## WF$_6$ adsorbate on the clean (110) face of rutile-structured SnO$_2$, molecular adsorption, coverage 0.78 nm⁻²
r²SCAN+rVV10 results
remark: partly dissociated, with a bond stretched by over 18%
shortest bond from adsorbate F to surface Sn: 2.01 Å
shortest bond from adsorbate W to surface O: 1.98 Å
largest change in W-F bond length on adsorption: 0.415 Å